Computed values

## RhPt [P4/nmm], neutral Rh vacancy, 32-atom cell
r2SCAN results
average outward relaxation of the first-neighbor shell around the defect: -0.046 angstrom
largest displacement magnitude among host-lattice atoms: 0.066 angstrom

## trigonal NiCuSn2 [P-3m1]
HSE06 results
density of states within about 0.4 eV of the Fermi energy: 0.313 states/eV per atom

## In2Al [C2/c], Ga substituting for Al, 1 in 8
BLYP results
remark: doubtful: it includes the strain energy of another functional's geometry
substitution energy: -0.02 eV

## hexagonal Hf3N [P6_322]
r2SCAN results
density of states within about 0.4 eV of the Fermi energy: 0.437 states/eV per atom
polycrystalline shear modulus in the Voigt-Reuss-Hill approximation: 87.62 GPa
Young's modulus (Voigt–Reuss–Hill average): 223.9 GPa
elastic stiffness c11: 279.3 GPa
elastic stiffness c12: 120.7 GPa
elastic stiffness c13: 98.07 GPa

## Co2Ni, (001) film, around 10 Å thick, {100} surface in the parent cubic setting
r2SCAN results
density of states within about 0.2 eV of the Fermi energy: 0.823 states/eV per atom
largest on-site spin moment: 2.009 μB

## T1-Mo5Si3
r2SCAN results
unit-cell parameter a: 9.642 angstrom
lattice parameter c: 4.893 angstrom
experimental value: a = 9.648, c = 4.913 Å (W5Si3 type)

## tetragonal Ti3Co2 [P4/mmm]
MEAM (force field) results
volume: 13.5 Å^3/atom

## Mg3RhCu2, (110) film, about 9 Å thick, with Ag for the outermost Mg
PBEsol results
remark: doubtful
density of states within about 0.2 eV of the Fermi energy: 0.418 states/eV per atom

## RhMnSe4 [P2/m]
MS0 results
density of states within about 0.2 eV of the Fermi energy: 0.415 states/eV per atom
spin polarization near the Fermi level: 7.76 %
largest on-site spin moment: 3.165 μB

## Hf5Zr2C3N4 [Cm], Bi substituting for Zr (next to 3 C and 3 N), 1 in 6
r2SCAN results
unit-cell parameter a: 5.656 angstrom
b lattice parameter: 3.265 angstrom
lattice parameter c: 18.80 angstrom
mean dopant-site bond length (CN = 6): 2.455 angstrom
change in cell volume per atom: 1.626 %

## La4Sn3 [I-43d], neutral La vacancy, 28-atom cell
HISS results
density of states within about 0.4 eV of the Fermi energy: 0.493 states/eV per atom

## orthorhombic Ni3CuAl4 [Pmmm], Zn dopant on an Al site (next to 8 Ni), 1/16 substitution
r2SCAN results
substitution energy: 0.80 eV

## BiSF, sheet
HSE06 results
remark: doubtful
electron affinity: 4.81 eV

## tetragonal TiSnO4 [I4_1md]
r2SCAN results
reciprocal of the direction-averaged inverse hole effective mass: 1.727 m_e
mixing enthalpy with respect to P42/mnm SnO2 and P42/mnm TiO2: 41.22 meV per atom

## orthorhombic Ag5In2Sn [Pmmm], neutral Ag antisite on the Sn site, periodic cell with 32 atoms
HSE12s results
remark: doubtful: the k-mesh, or the interpolation on it, may be too coarse
density of states within about 0.4 eV of the Fermi energy: 0.269 states/eV per atom

## Fe3Al [P4/mmm], Mo substituting for Fe (next to 4 Al and 10 Fe), 1 in 24
r2SCAN results
remark: doubtful: it relaxed to a cell whose proportions differ from the given one's by over 8%
substitution energy: 0.81 eV